Compound	Symmetry	System	Functional	Remark	Result
dimerized Si(100)-(2×1) with one NH$_2$ at the same end of every dimer in the row and one H at the opposite end	-	etch step (*Si)2(*SiH)Si(NH2) + HF(g) + H2O(g) → (*Si)2SiF(NH2) + *SiH2 + H2O(g) (HF breaking the Si-Si dimer bond, with H2O as the proton's relay), 1.18 nm² slab model	r2SCAN+rVV10	-	ZPE(TS) − ZPE(adsorbed reactant) -0.11 eV
4H-carborundum	No. 186	complex of titanium replacing silicon and chlorine replacing carbon (Ti$_\text{Si}$–Cl$_\text{C}$), 4H polytype, charge -1, spin 1, on the quasi-cubic site of C and the quasi-cubic site of Si, about Cs symmetry, nucleus: Si with 4 C at 1.81 to 1.91 Å, 3.17 Å from the atom with the most spin, mean of 2 alike	r2SCAN on HSE06 geometries	the isotropic part lacks core polarization	isotropic part of the ²⁹Si hyperfine tensor -9.78 MHz; ²⁹Si anisotropic hyperfine parameter b (with A∥ = a + 2b) -0.53 MHz
interstitial O$_2$ molecule in a-InGaZnO of composition In:Ga:Zn = 3:1:2	-	averaged over sites neighbouring voids	HSE06	a learned potential made the glass; not checked against measurements, and a related check on crystals missed	charge-state transition level (-/0) under the CBM 0.46 eV
YAl$_3$N$_4$	No. 8	potassium replacing yttrium (K$_\text{Y}$), ordered phase of the alloy	r2SCAN	the spin is unsure	unpaired electron count at charge +4 0.0; unpaired electron count at charge +3 1; unpaired electron count at charge +2 0.0; unpaired electron count at charge +1 1; unpaired electron count at charge 0 2; unpaired electron count at charge -1 1